Computed values

vdW-DF2 predicts that the (010) surface of CaLa2Pt2PdSn3 (space group Amm2) (13.1 Å film) has a vacuum work function of 3.2 eV. HSE06 predicts that a (010) slab of TaMn2B4 (space group Immm) (4.7 Å film) has a DOS near EF (about ±0.2 eV) of 0.293 states/eV per atom, a spin polarisation of the electronic states near the Fermi level of 22.43 % and a maximum local spin moment of 3.477 μ_B. SCAN predicts that MgIrCuAl (space group F-43m) (remark: doubtful) has a DOS near EF (about ±0.4 eV) of 0.355 states/eV per atom. HSE06 predicts that a (11-20) slab of In2Ga2N3As (space group P3m1) (8.9 Å film) (remark: doubtful: it includes the strain energy of another functional's geometry) has a specific surface energy of 0.6 J m-2. r²SCAN gives a neutral Mg-site vacancy (V_Mg) in MgB2C2 (space group Pnnm) (60-atom cell, from the pure elements) a ΔEf of 2.9 eV. LDA gives a neutral Sn-site vacancy (V_Sn) (site 3 of 3) in ordered Sn0.5Ge0.5 (space group P2_1) (24-atom cell, Sn-rich) (remark: doubtful: it includes the strain energy of another functional's geometry) a ΔEf of 1.9 eV. r²SCAN+D3(BJ) gives a (100) slab of VMoRu (space group P4/nmm) (7.5 Å film) a vacuum work function of 3.9 eV. PBEsol predicts that a (100) slab of Y2ScRh3 (space group Cmmm) (9.4 Å film) has a specific surface energy of 1.5 J m-2. HSE12s gives VMo6 (space group R-3m) a calculated bandgap of 0.0 eV. WC predicts that substitutional vanadium on the Pb site in CaPbF6 (space group Fm-3m) (1 in 4) (remark: doubtful: it includes the strain energy of another functional's geometry) has a substitution energy E_sub of -5.1 eV. PBEsol+DMFT predicts that substitutional Ga on the Mo site (Ga_Mo) in Ba2NbMoO6 (space group Fm-3m) (1 in 4) has a largest paramagnetic-state d-shell local moment at long times of 2.570 μ_B and a largest instantaneous d-shell magnetic moment of 2.793 μ_B. r²SCAN+D3(BJ) gives a (110) slab of Ir2O2F3 (space group C2/c) (8.7 Å film) a specific surface energy of 1.9 J m-2.